Simulation summary

formula  system  method  remark  result
gaseous In(CH2Ph)Cl2  name: (benzyl)dichloroindium  G0W0@ωB97X-D3(BJ)//ωB97X-D3(BJ)  not checked against measurements  binding energy of occupied level 8 counted down from the HOMO, degenerate levels counted once 12.5 eV; binding energy of occupied level 9 counted down from the HOMO, degenerate levels counted once 13.2 eV; binding energy of occupied level 10 counted down from the HOMO, degenerate levels counted once 14.1 eV; binding energy of occupied level 11 counted down from the HOMO, degenerate levels counted once 14.4 eV; binding energy of occupied level 12 counted down from the HOMO, degenerate levels counted once 14.7 eV; binding energy of occupied level 13 counted down from the HOMO, degenerate levels counted once 14.8 eV
gaseous ZnCl(OtBu)  name: (tert-butoxo)chlorozinc  G0W0@ωB97X-D3(BJ)//ωB97X-D3(BJ)  not checked against measurements  binding energy of occupied level 8 counted down from the HOMO, degenerate levels counted once 13.4 eV; binding energy of occupied level 9 counted down from the HOMO, degenerate levels counted once 14.3 eV; binding energy of occupied level 10 counted down from the HOMO, degenerate levels counted once 15.5 eV; binding energy of occupied level 11 counted down from the HOMO, degenerate levels counted once 15.7 eV; binding energy of occupied level 12 counted down from the HOMO, degenerate levels counted once 17.6 eV; binding energy of occupied level 13 counted down from the HOMO, degenerate levels counted once 18.2 eV
gaseous GaMe2(hfac)  name: (hexafluoroacetylacetonato)dimethylgallium  G0W0@ωB97X-D3(BJ)//ωB97X-D3(BJ)  not checked against measurements  binding energy of occupied level 8 counted down from the HOMO, degenerate levels counted once 15.2 eV; binding energy of occupied level 9 counted down from the HOMO, degenerate levels counted once 15.6 eV; binding energy of occupied level 10 counted down from the HOMO, degenerate levels counted once 15.7 eV; binding energy of occupied level 11 counted down from the HOMO, degenerate levels counted once 16.2 eV; binding energy of occupied level 12 counted down from the HOMO, degenerate levels counted once 16.3 eV; binding energy of occupied level 13 counted down from the HOMO, degenerate levels counted once 17.1 eV
gaseous MgHEt  name: ethylhydridomagnesium  G0W0@ωB97X-D3(BJ)//ωB97X-D3(BJ)  not checked against measurements  binding energy of occupied level 8 counted down from the HOMO, degenerate levels counted once 23.4 eV
gaseous SiCl(SH)  name: chloro(sulfanyl)silicon  G0W0@ωB97X-D3(BJ)//ωB97X-D3(BJ)  not checked against measurements  binding energy of occupied level 8 counted down from the HOMO, degenerate levels counted once 23.1 eV; binding energy of occupied level 9 counted down from the HOMO, degenerate levels counted once 25.4 eV
gaseous GaClI2  name: chlorodiiodogallium  G0W0@ωB97X-D3(BJ)//ωB97X-D3(BJ)  not checked against measurements  binding energy of occupied level 8 counted down from the HOMO, degenerate levels counted once 12.7 eV; binding energy of occupied level 9 counted down from the HOMO, degenerate levels counted once 15.4 eV; binding energy of occupied level 10 counted down from the HOMO, degenerate levels counted once 21.4 eV; binding energy of occupied level 11 counted down from the HOMO, degenerate levels counted once 21.8 eV; binding energy of occupied level 12 counted down from the HOMO, degenerate levels counted once 25.0 eV; binding energy of occupied level 13 counted down from the HOMO, degenerate levels counted once 28.0 eV
gaseous GaBr3(SMe2)  name: tribromo(dimethyl sulfide)gallium  G0W0@ωB97X-D3(BJ)//ωB97X-D3(BJ)  not checked against measurements  binding energy of occupied level 8 counted down from the HOMO, degenerate levels counted once 14.9 eV; binding energy of occupied level 9 counted down from the HOMO, degenerate levels counted once 15.6 eV; binding energy of occupied level 10 counted down from the HOMO, degenerate levels counted once 16.0 eV; binding energy of occupied level 11 counted down from the HOMO, degenerate levels counted once 16.6 eV; binding energy of occupied level 12 counted down from the HOMO, degenerate levels counted once 16.8 eV; binding energy of occupied level 13 counted down from the HOMO, degenerate levels counted once 21.1 eV
gaseous AlFI2  name: fluorodiiodoaluminium  G0W0@ωB97X-D3(BJ)//ωB97X-D3(BJ)  not checked against measurements  binding energy of occupied level 8 counted down from the HOMO, degenerate levels counted once 21.6 eV; binding energy of occupied level 9 counted down from the HOMO, degenerate levels counted once 36.4 eV
gaseous SnCl(NMe2)  name: chloro(dimethylamido)tin  G0W0@ωB97X-D3(BJ)//ωB97X-D3(BJ)  not checked against measurements  binding energy of occupied level 8 counted down from the HOMO, degenerate levels counted once 15.3 eV; binding energy of occupied level 9 counted down from the HOMO, degenerate levels counted once 15.6 eV; binding energy of occupied level 10 counted down from the HOMO, degenerate levels counted once 16.6 eV; binding energy of occupied level 11 counted down from the HOMO, degenerate levels counted once 20.4 eV; binding energy of occupied level 12 counted down from the HOMO, degenerate levels counted once 23.0 eV; binding energy of occupied level 13 counted down from the HOMO, degenerate levels counted once 23.9 eV
gaseous AlCl2(OiPr)  name: dichloro(isopropoxo)aluminium  G0W0@ωB97X-D3(BJ)//ωB97X-D3(BJ)  not checked against measurements  binding energy of occupied level 8 counted down from the HOMO, degenerate levels counted once 13.7 eV; binding energy of occupied level 9 counted down from the HOMO, degenerate levels counted once 14.1 eV; binding energy of occupied level 10 counted down from the HOMO, degenerate levels counted once 14.2 eV; binding energy of occupied level 11 counted down from the HOMO, degenerate levels counted once 15.0 eV; binding energy of occupied level 12 counted down from the HOMO, degenerate levels counted once 15.3 eV; binding energy of occupied level 13 counted down from the HOMO, degenerate levels counted once 16.2 eV
gaseous Al(nPr)Cl2  name: dichloro(propyl)aluminium  G0W0@ωB97X-D3(BJ)//ωB97X-D3(BJ)  not checked against measurements  binding energy of occupied level 8 counted down from the HOMO, degenerate levels counted once 13.3 eV; binding energy of occupied level 9 counted down from the HOMO, degenerate levels counted once 13.6 eV; binding energy of occupied level 10 counted down from the HOMO, degenerate levels counted once 14.4 eV; binding energy of occupied level 11 counted down from the HOMO, degenerate levels counted once 14.9 eV; binding energy of occupied level 12 counted down from the HOMO, degenerate levels counted once 15.8 eV; binding energy of occupied level 13 counted down from the HOMO, degenerate levels counted once 16.3 eV
gaseous ZnMe(CF3)  name: methyl(trifluoromethyl)zinc  G0W0@ωB97X-D3(BJ)//ωB97X-D3(BJ)  not checked against measurements  binding energy of occupied level 8 counted down from the HOMO, degenerate levels counted once 17.9 eV; binding energy of occupied level 9 counted down from the HOMO, degenerate levels counted once 18.9 eV; binding energy of occupied level 10 counted down from the HOMO, degenerate levels counted once 19.3 eV; binding energy of occupied level 11 counted down from the HOMO, degenerate levels counted once 22.5 eV; binding energy of occupied level 12 counted down from the HOMO, degenerate levels counted once 22.7 eV; binding energy of occupied level 13 counted down from the HOMO, degenerate levels counted once 37.3 eV
gaseous SiBrI3  name: bromotriiodosilane  G0W0@ωB97X-D3(BJ)//ωB97X-D3(BJ)  not checked against measurements  binding energy of occupied level 8 counted down from the HOMO, degenerate levels counted once 21.5 eV; binding energy of occupied level 9 counted down from the HOMO, degenerate levels counted once 22.5 eV; binding energy of occupied level 10 counted down from the HOMO, degenerate levels counted once 24.9 eV
gaseous Ga(NHMe)  name: (methylamido)gallium  G0W0@ωB97X-D3(BJ)//ωB97X-D3(BJ)  not checked against measurements  binding energy of occupied level 8 counted down from the HOMO, degenerate levels counted once 25.6 eV; binding energy of occupied level 9 counted down from the HOMO, degenerate levels counted once 26.7 eV
gaseous Sn(NHMe)4  name: tetrakis(methylamido)tin  G0W0@ωB97X-D3(BJ)//ωB97X-D3(BJ)  not checked against measurements  binding energy of occupied level 8 counted down from the HOMO, degenerate levels counted once 13.9 eV; binding energy of occupied level 9 counted down from the HOMO, degenerate levels counted once 14.1 eV; binding energy of occupied level 10 counted down from the HOMO, degenerate levels counted once 14.6 eV; binding energy of occupied level 11 counted down from the HOMO, degenerate levels counted once 14.8 eV; binding energy of occupied level 12 counted down from the HOMO, degenerate levels counted once 15.2 eV; binding energy of occupied level 13 counted down from the HOMO, degenerate levels counted once 15.5 eV
gaseous AlMeF2  name: difluoro(methyl)aluminium  G0W0@ωB97X-D3(BJ)//ωB97X-D3(BJ)  not checked against measurements  binding energy of occupied level 8 counted down from the HOMO, degenerate levels counted once 22.9 eV; binding energy of occupied level 9 counted down from the HOMO, degenerate levels counted once 36.3 eV
gaseous InH2(NHMe)  name: dihydrido(methylamido)indium  G0W0@ωB97X-D3(BJ)//ωB97X-D3(BJ)  not checked against measurements  binding energy of occupied level 8 counted down from the HOMO, degenerate levels counted once 21.1 eV; binding energy of occupied level 9 counted down from the HOMO, degenerate levels counted once 24.3 eV; binding energy of occupied level 10 counted down from the HOMO, degenerate levels counted once 26.6 eV
gaseous AlCl3(NH3)  name: amminetrichloroaluminium  G0W0@ωB97X-D3(BJ)//ωB97X-D3(BJ)  not checked against measurements  binding energy of occupied level 8 counted down from the HOMO, degenerate levels counted once 19.6 eV; binding energy of occupied level 9 counted down from the HOMO, degenerate levels counted once 24.6 eV; binding energy of occupied level 10 counted down from the HOMO, degenerate levels counted once 30.8 eV
gaseous GaMe2(NEt2)  name: (diethylamido)dimethylgallium  G0W0@ωB97X-D3(BJ)//ωB97X-D3(BJ)  not checked against measurements  binding energy of occupied level 8 counted down from the HOMO, degenerate levels counted once 13.9 eV; binding energy of occupied level 9 counted down from the HOMO, degenerate levels counted once 13.9 eV; binding energy of occupied level 10 counted down from the HOMO, degenerate levels counted once 14.5 eV; binding energy of occupied level 11 counted down from the HOMO, degenerate levels counted once 15.7 eV; binding energy of occupied level 12 counted down from the HOMO, degenerate levels counted once 16.4 eV; binding energy of occupied level 13 counted down from the HOMO, degenerate levels counted once 18.7 eV
gaseous GaEt3  name: triethylgallium (TEGa)  G0W0@ωB97X-D3(BJ)//ωB97X-D3(BJ)  not checked against measurements  binding energy of occupied level 8 counted down from the HOMO, degenerate levels counted once 25.1 eV; binding energy of occupied level 9 counted down from the HOMO, degenerate levels counted once 25.2 eV
gaseous AlMe2(OEt)  name: ethoxodimethylaluminium  G0W0@ωB97X-D3(BJ)//ωB97X-D3(BJ)  not checked against measurements  binding energy of occupied level 8 counted down from the HOMO, degenerate levels counted once 14.4 eV; binding energy of occupied level 9 counted down from the HOMO, degenerate levels counted once 15.8 eV; binding energy of occupied level 10 counted down from the HOMO, degenerate levels counted once 16.4 eV; binding energy of occupied level 11 counted down from the HOMO, degenerate levels counted once 20.3 eV; binding energy of occupied level 12 counted down from the HOMO, degenerate levels counted once 21.9 eV; binding energy of occupied level 13 counted down from the HOMO, degenerate levels counted once 23.9 eV
gaseous Ga(O2CH)  name: (formato)gallium  G0W0@ωB97X-D3(BJ)//ωB97X-D3(BJ)  not checked against measurements  binding energy of occupied level 8 counted down from the HOMO, degenerate levels counted once 26.7 eV; binding energy of occupied level 9 counted down from the HOMO, degenerate levels counted once 30.4 eV; binding energy of occupied level 10 counted down from the HOMO, degenerate levels counted once 33.5 eV
gaseous XeF4  name: xenon tetrafluoride  G0W0@ωB97X-D3(BJ)//ωB97X-D3(BJ)  not checked against measurements  binding energy of occupied level 8 counted down from the HOMO, degenerate levels counted once 19.6 eV; binding energy of occupied level 9 counted down from the HOMO, degenerate levels counted once 27.8 eV; binding energy of occupied level 10 counted down from the HOMO, degenerate levels counted once 36.9 eV; binding energy of occupied level 11 counted down from the HOMO, degenerate levels counted once 38.1 eV
gaseous Ga(C5Me5)Me2  name: dimethyl(pentamethylcyclopentadienyl)gallium  G0W0@ωB97X-D3(BJ)//ωB97X-D3(BJ)  not checked against measurements  binding energy of occupied level 8 counted down from the HOMO, degenerate levels counted once 14.0 eV; binding energy of occupied level 9 counted down from the HOMO, degenerate levels counted once 14.4 eV; binding energy of occupied level 10 counted down from the HOMO, degenerate levels counted once 14.5 eV; binding energy of occupied level 11 counted down from the HOMO, degenerate levels counted once 15.1 eV; binding energy of occupied level 12 counted down from the HOMO, degenerate levels counted once 15.2 eV; binding energy of occupied level 13 counted down from the HOMO, degenerate levels counted once 16.6 eV
gaseous SiClI  name: chloroiodosilylene  G0W0@ωB97X-D3(BJ)//ωB97X-D3(BJ)  not checked against measurements  binding energy of occupied level 8 counted down from the HOMO, degenerate levels counted once 21.4 eV; binding energy of occupied level 9 counted down from the HOMO, degenerate levels counted once 25.6 eV